Calculated properties

When the band of the Si-O stretch of OH bonded to Si (mixed with the motion of the slab's own bonds; one mode per cell) at the reacting site after the step O-H* + SiMe3Cl → O-SiMe2Cl* + CH4 on α-cristobalite SiO2(101) with 4.9 single silanols per nm² (1.6 nm² cell) is calculated with GGA-PBEsol (remark: not checked against measurements; the product may have lower forms), the infrared intensity (per cell, field normal to the surface) is 14 km/mol.

We ran GGA-PBEsol on the band of the N-H stretch of weakly hydrogen-bonded NH bonded to two Si (9 modes per cell) on β-Si3N4(0001) with 6.0 Cl and 6.0 NH per nm² (1.5 nm² surface cell) (remark: not checked against measurements; rough, from few k-points) and found that its infrared intensity (per cell, summed over both in-plane directions) is 620 km/mol.

When the band of the Hf-Cl stretch of Cl bonded to Hf (2 modes per cell) at the reacting site after the step HfCl4 → HfCl3* + Cl* on clean Ge(100)-p(2×2) with buckled dimers (1.3 nm² surface cell) is calculated with GGA-PBEsol (remark: not checked against measurements; the product may have lower forms), the infrared intensity (per cell, field normal to the surface) is 31 km/mol.

When the band of the rock of BH2 bonded to Si (one mode per cell) at the reacting site after the step BH3(g) → BH2* + H* (at an adatom and the nearest rest atom (bare Si and bare Si)) on clean Si(111)-2×2 with adatoms (1.5 nm² cell) is calculated with GGA-PBEsol (remark: not checked against measurements; the product may have lower forms), the infrared intensity (per cell, field normal to the surface) is 0.0 km/mol.

We ran rev-vdW-DF2 on the band of the rock of CH3 bonded to Si (mixed with the antisymmetric Si-C stretch of CH3 bonded to Si; the 3rd highest in wavenumber of 3 such; 3 modes per cell) at the reacting site after the step SiMe3(NMe2) → SiMe3* + NMe2* on bare (-111) surface of monoclinic HfO2 (1.3 nm² surface cell) (remark: not checked against measurements; the product may have lower forms) and found that its infrared intensity (per cell, field normal to the surface) is 0.3 km/mol.

When the band of the bend of OH bonded to two Al and Hf (the 2nd highest in wavenumber of 3 such; one mode per cell) at the reacting site after the step O-H* + Hf(MeCp)2Me(OMe) → O-Hf(MeCp)2(OMe)* + CH4 on hydroxylated α-Al2O3(0001) with a bridging OH density of 15.3 nm⁻² (1.4 nm² surface cell) is calculated with GGA-PBEsol (remark: not checked against measurements; the product may have lower forms; rough, from few k-points), the infrared intensity (per cell, summed over both in-plane directions) is 41 km/mol.